Compound & Symmetry & Theory & V/N [Å³ per atom] \\
\hline
monoclinic In$_{2}$Zn$_{3}$O$_{6}$ & P2$_{1}$/m, no. 11 & DFT (r2SCAN) & 12.5 \\
monoclinic PdSeS & P2$_{1}$, no. 4 & r2SCAN+rVV10 & 20.6 \\
hexagonal Ir$_{5}$Si$_{3}$ & P6$_{3}$/mmc, no. 194 & DFT (r2SCAN) & 14.2 \\
orthorhombic Ga$_{2}$Si$_{2}$O$_{7}$ & Fdd2, no. 43 & DFT (r2SCAN) & 10.8 \\